Calculated properties

Compound; Space group; System; Theory; Remark; Result; experiment
rhombohedral BaTa2As2O11; R-3m; -; SevenNet-l3i5 (machine-learned potential); -; "elastic constant C44 42.09 GPa; Poisson's ratio (Hill average) 0.253; longitudinal speed of sound in a polycrystal 4.966 km/s; transverse speed of sound in a polycrystal 2.854 km/s; elastic Debye temperature 372.6 K"; -
rock-salt SrO; Fm-3m; -; vdW-DF2; -; "elastic constant C44 56.91 GPa; Poisson's ratio (Hill average) 0.218; longitudinal speed of sound in a polycrystal 5.893 km/s; transverse speed of sound in a polycrystal 3.538 km/s; elastic Debye temperature 441.6 K"; C44 59.5 GPa (single crystal, 200 K), Poisson's ratio 0.21, longitudinal speed of sound 5.674 km/s (300 K, Hill average of single-crystal elastic constants), transverse speed of sound 3.435 km/s (rock salt, single crystal, 298 K, Hill average from single-crystal constants, ultrasonic pulse), Debye temperature 446 K (rock salt, calorimetric, from very high temperature heat capacity)
CuIn2BiSe2; I-4m2; -; PET-MAD-S 1.6 (machine-learned potential); -; "elastic constant C44 25.74 GPa; Poisson's ratio (Hill average) 0.331; longitudinal speed of sound in a polycrystal 3.412 km/s; transverse speed of sound in a polycrystal 1.717 km/s; elastic Debye temperature 187.1 K"; -
rhombohedral TiBi2ScO6; R3; -; r2SCAN; -; "elastic constant C44 59.41 GPa; Poisson's ratio (Hill average) 0.346; longitudinal speed of sound in a polycrystal 4.788 km/s; transverse speed of sound in a polycrystal 2.324 km/s; elastic Debye temperature 331.5 K"; -
cubic TiCo4Cu; F-43m; constrained to the TiCo4Pt lattice; PBEsol; doubtful; "elastic constant C44 84.39 GPa; largest spin moment on one atom 1.289 μB; Poisson's ratio (Hill average) 0.300; longitudinal speed of sound in a polycrystal 5.652 km/s; transverse speed of sound in a polycrystal 3.020 km/s; elastic Debye temperature 439.6 K"; -
hexagonal Hf6CdBi2; P-62m; -; SevenNet-l3i5 (machine-learned potential); doubtful: it relaxed to a cell whose proportions differ from the given one's by over 8%; "elastic constant C44 42.81 GPa; Poisson's ratio (Hill average) 0.394; longitudinal speed of sound in a polycrystal 3.341 km/s; transverse speed of sound in a polycrystal 1.397 km/s; elastic Debye temperature 166.3 K"; -
In6As5Sb; P3m1; -; MACE-MPA-0+D3(BJ) (machine-learned potential); -; "elastic constant C44 15.88 GPa; Poisson's ratio (Hill average) 0.346; Vickers hardness (empirical estimate) 2.793 GPa; longitudinal speed of sound in a polycrystal 3.775 km/s; transverse speed of sound in a polycrystal 1.831 km/s; elastic Debye temperature 197.7 K"; -
hexagonal Mo4CuGeC2; P-6m2; -; MACE-MPA-0 (machine-learned potential); -; "elastic constant C44 80.13 GPa; Poisson's ratio (Hill average) 0.313; longitudinal speed of sound in a polycrystal 5.380 km/s; transverse speed of sound in a polycrystal 2.806 km/s; elastic Debye temperature 398.1 K"; -
tetragonal InSc2Ni; P4/mmm; -; MACE-MPA-0 (machine-learned potential); -; "elastic constant C44 49.43 GPa; Poisson's ratio (Hill average) 0.286; longitudinal speed of sound in a polycrystal 4.830 km/s; transverse speed of sound in a polycrystal 2.643 km/s; elastic Debye temperature 327.7 K"; -
rhombohedral In4Te2SeS; R3m; -; PET-OMat-S+D3(BJ) (machine-learned potential); -; "elastic constant C44 11.81 GPa; Poisson's ratio (Hill average) 0.275"; -
tetragonal TiCr2Pt9; P4/mmm; -; MACE-MPA-0 (machine-learned potential); -; "elastic constant C44 119.1 GPa; Poisson's ratio (Hill average) 0.313; longitudinal speed of sound in a polycrystal 4.678 km/s; transverse speed of sound in a polycrystal 2.440 km/s; elastic Debye temperature 327.9 K"; -
rhombohedral PdCu2Zn2; R-3m; -; PET-OMat-S (machine-learned potential); -; "elastic constant C44 32.05 GPa; Poisson's ratio (Hill average) 0.385; longitudinal speed of sound in a polycrystal 4.296 km/s; transverse speed of sound in a polycrystal 1.857 km/s; elastic Debye temperature 262.7 K"; -
tetragonal KNaCdSnS4; I-4; -; PET-OMat-S (machine-learned potential); -; "elastic constant C44 12.46 GPa; Poisson's ratio (Hill average) 0.343; longitudinal speed of sound in a polycrystal 3.276 km/s; transverse speed of sound in a polycrystal 1.601 km/s; elastic Debye temperature 176.1 K"; -
tetragonal ordered Mg0.2Cd0.8Se; I-4; -; PET-OMAD-S (machine-learned potential); -; "elastic constant C44 20.55 GPa; Poisson's ratio (Hill average) 0.370; longitudinal speed of sound in a polycrystal 3.613 km/s; transverse speed of sound in a polycrystal 1.639 km/s; elastic Debye temperature 181.7 K"; -
AuPd2NiSn2; P3m1; -; PET-OMat-S (machine-learned potential); -; "elastic constant C44 11.31 GPa; Poisson's ratio (Hill average) 0.424; longitudinal speed of sound in a polycrystal 3.613 km/s; transverse speed of sound in a polycrystal 1.312 km/s; elastic Debye temperature 172.4 K"; -
tetragonal Fe7Al; I4/mmm; -; r2SCAN; doubtful; "elastic constant C44 104.0 GPa; orbital moment of the most magnetic element 0.044 μB; Poisson's ratio (Hill average) 0.324; longitudinal speed of sound in a polycrystal 5.941 km/s; transverse speed of sound in a polycrystal 3.034 km/s; elastic Debye temperature 443.5 K"; -
trigonal NaCrTe2; P-3m1; -; LDA; -; "elastic constant C44 23.52 GPa; largest spin moment on one atom 2.759 μB; Poisson's ratio (Hill average) 0.263; longitudinal speed of sound in a polycrystal 3.714 km/s; transverse speed of sound in a polycrystal 2.106 km/s; elastic Debye temperature 240.9 K"; -
K5PtAuO2; P4/mmm; -; AM05; -; "elastic constant C44 7.73 GPa; Poisson's ratio (Hill average) 0.300; longitudinal speed of sound in a polycrystal 3.395 km/s; transverse speed of sound in a polycrystal 1.816 km/s; elastic Debye temperature 199.3 K"; -
tetragonal Li2CdGeS4; I-42m; -; PET-MAD-S 1.6 (machine-learned potential); -; "elastic constant C44 24.61 GPa; Poisson's ratio (Hill average) 0.306; longitudinal speed of sound in a polycrystal 4.667 km/s; transverse speed of sound in a polycrystal 2.465 km/s; elastic Debye temperature 296.7 K"; -
rhombohedral MnPt2Al4; R-3m; -; SevenNet-0 (machine-learned potential); -; "elastic constant C44 33.43 GPa; Poisson's ratio (Hill average) 0.359; longitudinal speed of sound in a polycrystal 4.773 km/s; transverse speed of sound in a polycrystal 2.240 km/s; elastic Debye temperature 302.3 K"; -
SnGe11Si2; R3m; -; MACE-MPA-0 (machine-learned potential); -; "elastic constant C44 32.53 GPa; Poisson's ratio (Hill average) 0.275; Vickers hardness (empirical estimate) 5.623 GPa; longitudinal speed of sound in a polycrystal 4.960 km/s; transverse speed of sound in a polycrystal 2.762 km/s; elastic Debye temperature 319.0 K"; -
tetragonal Nb2VCr; P4/mmm; -; r2SCAN; -; elastic constant C44 -4.48 GPa; -
rhombohedral Ti2Co3Rh3; R-3m; -; PET-OMat-S (machine-learned potential); -; "elastic constant C44 91.70 GPa; Poisson's ratio (Hill average) 0.275; longitudinal speed of sound in a polycrystal 6.055 km/s; transverse speed of sound in a polycrystal 3.373 km/s; elastic Debye temperature 475.1 K"; -
Y2Zn2Pb; P4/mbm; -; r2SCAN; -; "elastic constant C44 50.97 GPa; Poisson's ratio (Hill average) 0.240; longitudinal speed of sound in a polycrystal 4.105 km/s; transverse speed of sound in a polycrystal 2.402 km/s; elastic Debye temperature 278.0 K"; -